## indium tin antimonide (InSnSb) in P3m1, (112̄0) facet, 6.4 Å slab
rMS-RPBEl results
work function: 3.8 eV

## Cs2BaSn2Te4 in C2/m, neutral Sn-on-Te antisite (7-fold site), 27-atom cell
r²SCAN results
net spin moment of the cell: 2 μB
largest spin moment on one atom: 0.650 μB

## Ni4ZnO5 in Immm, (001) surface, 14.6 Å film
HSE results
remark: not the ground state
electron affinity: 3.3 eV

## HfTaS₃Se in Pm, freestanding sheet, 1-layer slab
rVV10 results
remark: doubtful
work function: 5.3 eV

## Hf₂CoNi₆ intermetallic in C2/m
GGA-PBEsol results
lowest optical phonon at the zone centre (negative if imaginary): 92.29 cm⁻¹

## manganese silver indium selenide (MnAgIn₂Se₄) in I4̄2m
MACE-MPA-0 (machine-learned potential) results
volume: 29 Å³ per atom

## K2TiWN4 in I-4, neutral Ti-on-K antisite (site 1 of 2), 40-atom cell
HSE results
computed gap between filled and empty levels: 0.000 eV
net spin moment of the cell: 3 μB
largest spin moment on one atom: 1.663 μB

## rubidium titanium fluoride (Rb₂TiF₅) in P4/mmm
PBEsol+DMFT results
largest lasting moment of a d shell in the paramagnet: 0.978 μB
largest instantaneous moment of a d shell: 1.224 μB

## Au2Ag12In5 in C2/m
PET-OMat-S (machine-learned potential) results
remark: without LO-TO splitting
top optical phonon: 157 cm⁻¹

## tetragonal In₂S₃, substitutional arsenic on the sulfur site (site 1 of 3), substitution level 1/24
r²SCAN+rVV10 results
substitution energy: 2.5 eV

## Nb2WMoSi8 in Cmm2, neutral Si vacancy (next to 1 Mo, 1 Nb, 5 Si and 3 W), 36-atom cell, from the pure elements
MACE-MPA-0 (machine-learned potential) results
defect formation energy: 2.0 eV

## calcium palladium germanide (CaPdGe) in P2₁/c, (010) facet, 8.6 Å slab
HSE results
work function: 3.5 eV

## Mn₄FeNi₅ intermetallic in C2/m, (100) facet, 11.5 Å slab
r²SCAN results
surface energy: 2.0 J/m²

## InGa2Al2P5 in I-4m2
DFT-LDA results
remark: doubtful: it includes the strain energy of another functional's geometry
energy of formation: -0.5 eV per atom

## sodium lithium thallium chloride (Na₂LiTlCl₆) in R3, neutral sodium vacancy (site 2 of 2), 40-atom supercell, elemental reference states
HSE results
remark: doubtful: it includes the strain energy of another functional's geometry
defect formation energy: 5.8 eV

## Ba6Ni5O15 in R32, neutral Ni vacancy (site 1 of 3), 26-atom cell
r²SCAN results
net spin moment of the cell: 1.998 μB
largest spin moment on one atom: 0.261 μB